DFT results

r2SCAN gives Si-terminated MnP-type NiSi(101) with a flat, clean surface (cut with its top layer 0.63 Å above the next (Si) layer, termination variant 1, primitive surface cell) a relaxation of the top interlayer spacing (negative if it contracts) of -13.8 %.
r2SCAN predicts that the clean, flat (100) facet of MnP-structured PtSi with Si termination (cut with its top layer 0.81 Å above the next (Si) layer, primitive surface cell) has a relaxation of the top interlayer spacing (negative if it contracts) of -0.6 %.
r2SCAN gives clean, flat fcc Cu(110) surface (108 Å² surface cell) a relaxation of the top interlayer spacing (negative if it contracts) of -10.3 %.
r2SCAN gives C11b MoSi2(110) with a flat, clean surface (142 Å² surface cell) a relaxation of the top interlayer spacing (negative if it contracts) of -1.9 %.
r2SCAN predicts that Si-terminated B20 RhSi(110) with a flat, clean surface (cut with its top layer 0.61 Å above the next (Rh/Si) layer, primitive surface cell) has a relaxation of the top interlayer spacing (negative if it contracts) of -9.4 %.
r2SCAN predicts that clean, flat fcc Ir(331) surface (primitive surface cell) has a relaxation of the top interlayer spacing (negative if it contracts) of -9.8 %.
r2SCAN predicts that Si-terminated fluorite CoSi2(100) with a flat, clean surface (113 Å² surface cell) (remark: the bare face reconstructs in this cell) has a relaxation of the top interlayer spacing (negative if it contracts) of 1.6 %.